Computed values

Within rev-vdW-DF2, CHOH on Rh(100) is found to have a minimum adsorbate–surface C–Rh distance of 2.06 Å, a r(C–H) within the adsorbate of 1.10 Å, a r(C–O) within the adsorbate of 1.35 Å and a r(O–H) within the adsorbate of 0.99 Å.